compound	space group	system	theory	remark	result
TiTaN2	I41/amd, tetragonal	nickel at the nitrogen position, ordered phase of the alloy	r2SCAN meta-GGA	-	net Bader charge of nickel -1.52 e; Ni magnetic moment 0.0 μB; relaxation volume 9.1 Å3; minimum Ni-Ti distance 2.21 Å; minimum Ni-Ta distance 2.29 Å
reaction NiCp2* → Ni(cyclo[CCHCHCHCH])(Cp)* + H* on Ni/Si-terminated NiSi(111)	-	-	harmonic transition-state theory on RPBE//rev-vdW-DF2	-	log10(k_f/s⁻¹) at 200 °C 2.3; log10(k_f/s⁻¹) at 300 °C 4.2; log10(k_f/s⁻¹) at 400 °C 5.5; log10 of the site-normalized backward rate constant in s⁻¹ at unit coverages, 300 °C -7.4; log10 γ at 300 °C, γ = reaction probability per gas-surface collision -9.3
an isolated pair of neutral Si and Tl atoms	-	lowest electronic state found, spin-unrestricted	scalar-relativistic r²SCAN	-	⟨S²⟩ value at R = 2 Å 3.76; ⟨S²⟩ value at R = 2.2 Å 3.76; ⟨S²⟩ value at R = 2.4 Å 3.75
gas-phase dissociative ionization e⁻ + As(tBu) → As⁺ + tBu + 2 e⁻	-	-	CCSD(T)//ωB97X-D3(BJ)	not checked against measurements; an atom's spin-orbit lowering may be too small	reaction threshold energy from thermochemistry at 0 K 11.81 eV
hydroxylated rutile SnO2(110), with 4.7 terminal OH and 4.7 bridging OH per nm²	-	band of the torsion of OH bonded to Sn (3 modes per cell), cell covering 1.3 square nanometres	DFT (PBEsol)	such values missed their lab check in r2SCAN+rVV10	intensity-weighted mean harmonic frequency 610 cm^-1
gas-phase reaction Li(dmap) → Li + dmap	-	dmap: 1-dimethylamino-2-propoxo	CCSD(T)//PBE0-D3(BJ)	not checked against measurements	bond dissociation energy at 298 K (as an enthalpy) 431.4 kJ/mol
one Au atom on free-standing monolayer 1H-MoS2 with a 21.8° tilt boundary of pentagons and heptagons, with S-S bonds	-	-	HSE06+rVV10 on r²SCAN+rVV10 geometries	the same calculation in r2SCAN+rVV10 missed its lab check	E_b at the lowest-energy site, relative to the free atom (positive = bound) 1.88 eV; E_TS (through-sheet penetration, free atom = 0) -0.74 eV; most favorable site energy, adatom on the perfect sheet as reference -1.08 eV; saddle-point energy for permeation through the sheet, relative to an adatom on the pristine sheet 0.06 eV
amorphous phase of HfO2	-	one N2 molecule, at one supercell's bottleneck, ringed by 5 Hf and 5 O atoms and centred 1.69 Å from the nearest atom of the empty host, with a closest N–O contact of 2.11 Å	r²SCAN on r²SCAN+rVV10 geometries	not checked against measurements; a learned potential made the glass; bonds of the glass change; for the intact gas, which may also react with the glass; a lower path may be missing	permeation barrier (highest point on the lowest-barrier path through the glass, relative to the free gas) 5.16 eV; bottleneck energy of the easiest diffusion path through the glass, relative to the most stable site 2.91 eV
NH2-covered SiO2(101) in the α-cristobalite phase with an areal density of 4.9 NH2/nm²	-	reaction N-H* + SiMe3(NMe2) → N-SiMe3* + HNMe2 (SiMe3(NMe2) = (dimethylamino)trimethylsilane), cell footprint 1.63 nm²	rev-vdW-DF2//r²SCAN+rVV10	r2SCAN+rVV10 missed its lab check on barriers; the slab has a lower form; the surface is metastable, as it has a lower form	activation barrier from the adsorbed state 1.28 eV; E_TS − E(separated reactants) 0.67 eV
H-covered Si(110)	-	reaction GeH3(g) + H* → GeH4(g) (abstraction by a radical) at a surface Si atom, 1.25 nm² cell	HSE06-D3(BJ)//r²SCAN+rVV10	r2SCAN+rVV10 missed its lab check on barriers; no saddle was found	energetic span of the reaction path, desorption included (largest rise from any state to a later one) 0.25 eV
HZO (HfZrO4)	Pc, monoclinic	oxygen monovacancy neighboring aluminum at the hafnium position, polar orthorhombic phase, Hf and Zr in alternate (001) planes, charge +1, on the O site with 2 Hf at 2.04 to 2.13 Å and 1 Zr at 2.17 Å, atom: O with 1 Al at 1.90 Å, 1 Hf at 2.10 Å and 1 Zr at 2.23 Å, 1.9 Å from the defect	HSE06 ΔSCF on r²SCAN geometries	such values missed their lab check	oxygen 1s core-electron binding energy minus its value at the same site in the defect-free lattice 0.41 eV; O 1s BE shift referenced to the mean over O sites in the pristine host 0.17 eV
pentamolybdenum trisilicide (Mo5Si3)	I4/mcm, tetragonal	(100) slab, outer planes as cut: Mo2Si2/Mo2/Si2/Mo2 at depths of 0.0/0.7/1.6/2.2 Å, axes: 9.7 × 9.7 × 4.9 Å	rev-vdW-DF2	not checked against measurements	WF 5.00 eV
monoclinic gallium(III) oxide	-	phosphorus at the oxygen position, 4i Wyckoff site, 3 Ga neighbours, mean distance 1.87 Å	r2SCAN meta-GGA	-	unpaired electron count at charge +5 0.0; unpaired electron count at charge +1 0.0; unpaired electron count at charge 0 1; unpaired electron count at charge -1 0.0
gas-phase reaction Co(C2H4)(CO)2(NO) → Co(C2H4)(CO)(NO) + CO	-	-	a collision-limit estimate on ωB97M(2)//PBE0-D3(BJ)	not checked against measurements; the functionals disagree widely; far from the other functionals	upper limit of log10 k∞ (k∞ in s⁻¹) at 200 °C -2.5; upper limit of log10 k∞ (k∞ in s⁻¹) at 300 °C 1.0; upper limit of log10 k∞ (k∞ in s⁻¹) at 400 °C 3.5
In2O3 (amorphous)	-	O atom (bonded to 3 In; 3.79 Å from the defect) at an O vacancy holding one H (charge -1; as H on metal; the missing O was bonded to 3 In; nearest metals In at 2.1 Å, In at 2.4 Å, In at 2.5 Å, In at 3.2 Å and In at 3.6 Å)	r2SCAN meta-GGA	not checked against measurements; a learned potential made the glass; it may ionize in a larger cell; metals trap two of the electrons, and in HSE06 such forms are almost never as stable as charge +1; includes a lasting rearrangement of the glass; without the cell's charged background, about 0.2 eV higher per unit of positive charge; with the core hole its sign may differ	initial-state contribution to the O 1s binding energy shift from the average over O atoms in the defect-free film -0.09 eV; ΔE_B(O 1s, initial state) with respect to the same site in the defect-free cell -0.06 eV
Na2HgPb	Cmcm, orthorhombic	r2SCAN-optimized geometry, lattice parameters a > b > c	LAK	-	G/A (ballistic) across (111) 0.0899 ×10¹⁵ S/m²
OH⁻ attack on a Si(NH2)3-NHCH3 cluster representing SiCN with Si–N bond rupture in aqueous medium	-	microsolvated by 3 extra waters, 1 mol/L etchant, associative route	ωB97M-V/C-PCM//B3LYP-D4	this method missed its lab check; the change with temperature is unreliable; ωB97M-V's Si-N barriers are far below those from measured etch rates	base-10 logarithm of the per-bond Eyring rate in s⁻¹ at 80 °C and an etchant concentration of 1 mol L⁻¹ -0.8
gas-phase ion-pair formation e⁻ + InMe(acac) → InMe⁺ + acac⁻ + e⁻	-	acac: acetylacetonato	PBE0-D3(BJ)//ωB97X-D3(BJ)	not checked against measurements	reaction threshold energy from thermochemistry at 0 K 6.98 eV
copper (Cu)	Fm-3m, cubic	randomly placed interstitial N atoms, 2.9 for every 100 atomic sites of the perfect crystal	DFT (PBEsol)	-	minimum N–N nearest-neighbor distance 2.74 Å; minimum N–Cu nearest-neighbor distance 1.84 Å; minimum Cu–Cu nearest-neighbor distance 2.43 Å
underdense amorphous InGaZnO4 of density 4.75 g/cm³	-	O atom (bonded to 2 In and 1 Zn at 1.94 to 2.10 Å), pristine structure from quench run 7	LAK on r²SCAN geometries	such values missed their lab check; a learned potential made the glass	¹⁷O NMR quadrupolar coupling parameter C_Q 3.86 MHz
aqueous conversion of [Co(C2H2N3)(H2O)5]⁺ (octahedral, quartet, ligand bound by 1 ring N) to [Co(C2H2N3)(H2O)4]⁺ (trigonal bipyramidal, quartet, ligand bound by 1 ring N)	-	balanced by liquid water; ligand, in any protonation state: 1,2,3-triazole	r²SCAN-D4/SMD//B3LYP-D4 with no outer waters	not checked against measurements	standard-state Gibbs free energy change (25 °C) 12.7 kJ/mol
the gas-phase dissociative ionization e⁻ + La(CF3)2 → La(CF3)⁺ (rearranged) + CF3 + 2 e⁻	-	-	B2GP-PLYP-D3(BJ)//ωB97X-D3(BJ)	not checked against measurements; the neutral has a lower form	reaction threshold energy from thermochemistry at 0 K 7.05 eV
rutile titanium dioxide	-	oxygen monovacancy, charge 0, spin 1, about C1 symmetry, nucleus: Ti with 6 O at 2.00 to 2.03 Å, with the most spin	r²SCAN on HSE06 geometries	-	spin density integrated over the atom's Voronoi cell 0.485 electrons
Ru/o-Hf0.5Zr0.5O2/Ru stack in short circuit ((111)-oriented Pca2_1 film, (0001)-oriented metal)	-	6 cation planes thick, ordered alloy, hcp Ru strained to fit the film, abrupt single-domain model, polarization counted from cubic fluorite, polarized from bottom to top, with one O vacancy just above cation plane 4 from the bottom (by its place in the cubic fluorite), on a site that is threefold in the bulk, one per 45 Å², neutral cell	r²SCAN+rVV10	not checked against measurements	relaxed vacancy–Zr nearest-neighbor distance 2.08 Å; relaxed vacancy–O nearest-neighbor distance 2.39 Å; relaxed vacancy–Hf nearest-neighbor distance 2.21 Å